formula & symmetry & case & theory & computed bandgap [eV] & lab value \\
\hline
K3P & P63/mmc & +1.8% shear, axes [1-100] and [0001] & PBE0 & 1.53 & - \\
Be3CdO4 & Pm & (001)-plane biaxial strain: +3%, cell clamped out of plane & vdW-DF-cx & 1.64 & - \\
KCaCO3F & P-6m2 & on the lattice of KSrCO3F & DFT (PBE) & 3.96 & - \\
NaCu3S2 & C2/m & - & WC & 0.26 & - \\
InAg3Se2 & Pmmm & using the InNa3Se2 cell parameters & PBE+D4 & 0.00 & - \\
Ge2SiN4 & Fd-3m & - & HSEsol & 2.93 & - \\
chalcopyrite CuInSe2 & - & -0.75% (001) biaxial strain & DFT (PBEsol) & 0.00 & unstrained CuInSe2 (I-42d): band gap = 1.04 eV (298 K) \\
Ti2V3MoN6 & P3m1 & at a pressure of 5 GPa & DFT (r2SCAN) & 0.00 & - \\
Rb4CuPBr3 & P-6m2 & at a pressure of 1 GPa & RPBE & 0.00 & - \\
In2GaAlP4 & Cm & - & revPBE & 1.22 & Al0.25Ga0.25In0.5P (alloy, F-43m): band gap = 2.25 eV (disordered alloy, at direct-indirect crossover composition) \\
LaPtBi & F-43m & using the LuPtBi cell parameters & hybrid DFT (HSE06) & 0.81 & - \\
Sc2GeSiO7 & Cm & - & mBJ & 5.90 & - \\